| Crystal | Symmetry | System | Method | Calculated band gap [eV] | lab value |
|---|---|---|---|---|---|
| RbY2TlS4 | P-6m2 | - | WC | 1.98 | - |
| Rb2AsOF5 | I4mm | (110)-plane biaxial strain: +1% | HISS | 6.52 | - |
| Zr3NiO | Cmcm | +2% biaxial strain in the (001) plane, other dimensions held | PBEsol+DMFT | 0.00 | - |
| SrPbCl4 | P4/mmm | - | DD-RSH-CAM+SOC | 5.01 | - |
| BaSrMgAs2 | Cmc2_1 | at 1 GPa | SG4 | 0.78 | - |
| InGa3P2As2 | R3m | - | PBEsol | 0.17 | - |
| BaAu2SiTe3Se | P1 | ε = +1.6% along [100], all other strain components zero | GW (G0W0@HSE06) | 1.73 | - |
| Zn4AsPN6 | Cm | (010)-plane biaxial strain: +1% | HSE03 | 3.13 | - |
| shcherbinaite (V2O5) | - | - | HSE06 | 3.42 | band gap 2.2 eV (indirect) |
| Mg2Zn6S5Se3 | P3m1 | - | r2SCAN | 2.23 | - |
| Rh2GeSb | Pmc21 | - | optB86b-vdW | 0.00 | - |
| NbRh3 | Pm-3m | (111)-plane biaxial strain: -1% | HSE06 | 0.00 | - |